RhGeTe$_3$ in R$\bar{3}$, #148
functional: r²SCAN+rVV10 shifted to the HSE06 gap
refractive index n (λ → ∞): 3.97
ion-clamped dielectric constant: 15.7
real part of the complex refractive index at 589 nm: 4.30
birefringence in the long-wavelength limit: 0.545
birefringence Δn at 589 nm: 1.145
direct optical absorption onset E$_{onset}$ at 1 μm⁻¹: 1.23 eV

MgCoCu in Imma
functional: r²SCAN
DOS at E$_F$: 0.53 per eV per atom